Simulation summary

monoclinic HfO2, complex formed by a Lu-on-Hf substitution and a Ta-on-Hf substitution, charge -1, spin 1/2, about C1 symmetry, nucleus: Hf with 7 O at 2.04 to 2.24 Å, 3.41 Å from the atom with the most spin
functional: r2SCAN on HSE06 geometries
∫(ρ↑ − ρ↓) dV over the atom's Voronoi cell: 0.011 electrons

4H-SiC in P63mc, complex formed by a B-on-Si substitution and a F-on-C substitution, 4H polytype, charge +1, spin 1/2, on the hexagonal site of Si and the quasi-cubic site of C, about C1 symmetry, nucleus: Si with 4 C at 1.89 to 1.92 Å, 3.11 Å from the atom with the most spin
functional: r2SCAN on HSE06 geometries
remark: this charge is never the stable one
∫(ρ↑ − ρ↓) dV over the atom's Voronoi cell: 0.017 electrons